Simulation summary

crystal  space group  theory  remark  result
intermetallic SrZnGa$_{3}$  Fmm2, no. 42  r²SCAN+SOC  -  theoretical band gap 0.00 eV
Sc$_{8}$AsPS$_{4}$  Amm2, no. 38  BEEF-vdW  doubtful: it includes the strain energy of another functional's geometry  energy of mixing from Sc4AsS2 and Sc4PS2 in the Cmcm structure -1.805 meV/atom